K2SnCl6 (P21/c) by MACE-MPA-0+D3(BJ) (machine-learned potential) → formation enthalpy -1.73 eV per atom; vs measured: K2SnCl6 (Fm-3m): formation enthalpy = -1518 kJ/mol (single crystal, 298 K)
As1 Ga3 P1 Sb1 (Imm2) by MACE-MPA-0 (machine-learned potential) → formation enthalpy -0.28 eV per atom